DFT results

Ta2BaS6 in C2/m by r2SCAN+rVV10 => calculated band gap 1.44 eV
BiFeO5As in P-1 by r2SCAN+U => sizes of spin moments (with spin-orbit coupling, Fe) 3.43 μB
MnBiBa2Se5 in Cmc21 by r2SCAN+rVV10 => sizes of spin moments (with spin-orbit coupling, Mn) 3.84 μB, net spin moment (with spin-orbit coupling) 4.01 μB per formula unit
Ag2SrSiSe2S2 in C2 by r²SCAN => field gradient Vzz (Sr) -3.24 ×10²¹ V/m², field gradient's asymmetry (Sr) 0.43, quadrupole coupling size (Sr) 23.9 MHz, highest NQR line (Sr) 3.92 MHz, field gradient Vzz (Si) -1.17 ×10²¹ V/m², field gradient's asymmetry (Si) 0.07